Computed values

| Compound | Space group | Functional | Theoretical band-gap energy [eV] |
|---|---|---|---|
| Ba3Ga3O14SbSi2 | P321 | DFT-r2SCAN | 4.25 |
| Ag2HfTe3 | C2/m | DD-r2SCANH with spin-orbit coupling | 0.99 |